Simulation summary

crystal & case & theory & remark & result \\
\hline
aqueous cleavage of the Si-Si bond of SiH(OSiH3)2-SiH3 (a cluster model of silicon's native oxide) by F⁻ & 3 extra explicit H2O, [etchant] = 1 M, associative pathway & LC-ωPBE-D3(BJ)/SMD//B3LYP-D4 & this method missed its lab check; B3LYP-D4 and ωB97M-V disagree, so the saddle may be misplaced & Gibbs energy barrier at 25 °C (largest rise from the reactants or any minimum reached first) 75.6 kJ/mol; log10 of the Eyring rate per bond in s⁻¹ (25 °C, 1 mol/L of etchant) -0.5 \\
Cl on Sb's site in free-standing monolayer antimonene (buckled honeycomb) & - & r²SCAN+rVV10 & depends on the cell's size; the same atoms are lower as another defect; not checked against measurements & formation energy when neutral (from Cl2 gas and solid Sb) -0.27 eV; formation energy when neutral (with Sb from the monolayer itself and the rest from the elements) -0.08 eV \\